{"compound": "Rb3AgNb4(PO4)8", "space_group": "P1", "method": "HSE06", "theoretical band gap [eV]": 3.66}
{"compound": "ordered In0.75Ga0.25Bi", "space_group": "P-43m", "system": "Ni_i", "method": "r2SCAN+rVV10", "remark": "for that concentration alone, with the framework broken", "binding energy of one added Ni atom [eV]": -0.78}
{"compound": "Bi2 O8 Ra3", "space_group": "R-3m", "method": "r2SCAN", "formation energy [eV per atom]": -1.86}
{"compound": "bixbyite scandium oxide", "method": "NEVPT2", "energy of Cr³⁺'s ⁴T2 band [eV]": 2.003, "energy of Cr³⁺'s ⁴T1(F) band [eV]": 3.01}
{"compound": "C6 Ta5 V1", "space_group": "C2/m", "method": "r2SCAN", "shear modulus [GPa]": 225, "Young's modulus [GPa]": 544}
{"compound": "Mn2 O6 Zn1", "space_group": "P-31m", "method": "r2SCAN+U+rVV10", "density [g/cm³]": 5.19, "states at Fermi level [per eV per atom]": 0.263}
{"compound": "Fe2IrGa", "space_group": "F-43m", "method": "r2SCAN", "density [g/cm³]": 11.97, "energy above competing phases [meV/atom]": 22, "cohesive energy [eV/atom]": 5.08, "states at Fermi level [per eV per atom]": 0.63}
{"compound": "(213)-oriented Dy1 O4 Pa1 surface", "space_group": "I4_1/amd", "method": "r2SCAN", "surface energy [J/m²]": 1.20}
{"compound": "Cd1 Hg2 Se1 Te2", "space_group": "Cmc2_1", "system": "F_i", "method": "the study of a defect (r2SCAN+rVV10, against HSE06's band edges)", "defect's formation energy in mid-gap, under the growth that favours it [eV]": 1.13, "interstitial's formation energy in mid-gap, from its element [eV]": -2.03}
{"compound": "(121)-oriented Fe4 Ga1 surface", "space_group": "I4/m", "method": "BEEF-vdW, on RPBE's structures", "adsorption energy of H by BEEF-vdW [eV]": -0.60, "adsorption energy of N by BEEF-vdW [eV]": -0.71, "adsorption energy of H less that of N by BEEF-vdW [eV]": 0.11}
{"compound": "(100)-oriented Mg30 Na1 O32 Y1 surface", "space_group": "P4/mmm", "method": "r2SCAN", "remark": "may be polar", "surface energy [J/m²]": 1.13}
{"compound": "SrInP", "space_group": "Pnma", "method": "r2SCANh", "volume [Å³ per atom]": 27.6}